NbAs in I41md, free-standing 2.95 nm thick (001) film, 20 atomic layers, unlike faces with the top one Nb-terminated, with 8.3 H atoms/nm² adsorbed in an ordered layer on the top face, 300 K, current along the less conductive in-plane <100> axis by r²SCAN (remark: not checked against measurements; magnetic here, unlike the bulk, perhaps spuriously; its moments are unsure; functionals differ widely on its moments; not relaxed again in its lowest spin state; another spin state competes) -> ballistic-limit G/W 5.84 G₀/nm, area-specific ballistic conductance G_bal/A 0.154 ×10¹⁵ S/m², ballistic conductance per area normalized to the bulk value 3.04, relative conductivity σ/σ_bulk (constant-τ approximation, same τ for both) 2.24, majority-spin fraction of the ballistic conductance 45 %, ballistic conductance normalized to the clean-film value in the same crystallographic direction 0.910
Pt2Al3 in P-3m1, #164, freestanding 0.8 nm thick membrane with (10-10) surface orientation, made, 7 atomic layers, both faces Al-terminated, 300 K, current along [0001] by RPBE on rescaled r2SCAN geometries (remark: not checked against measurements) -> ballistic-limit G/W 2.36 G₀/nm, area-specific ballistic conductance G_bal/A 0.225 ×10¹⁵ S/m², ballistic conductance per area normalized to the bulk value 0.698, relative conductivity σ/σ_bulk (constant-τ approximation, same τ for both) 0.571